Simulation summary

[PBEsol] SnSi5C6 [P3m1], -1.5% biaxial strain in the (10-10) plane: E_strain = 8.064 meV/atom, half-trace of the in-plane stress tensor (compression negative) = -7.754 GPa
[SevenNet-0 (machine-learned potential)] SnGeSi2O8 [C2], +1.6% uniaxial strain along [100], other dimensions held: E_strain = 0.462 meV/atom, uniaxial stress (tension positive) = 0.547 GPa
[PBE] IrNiGe2 [Pmn21], +3% biaxial strain in the (001) plane, other dimensions held: E_strain = 28.55 meV/atom, half-trace of the in-plane stress tensor (compression negative) = 9.422 GPa
[PBE+D3(BJ)] orthorhombic tridymite (SiO2) [C2221], +2% biaxial strain in the (001) plane: E_strain = 2.652 meV/atom, half-trace of the in-plane stress tensor (compression negative) = 1.536 GPa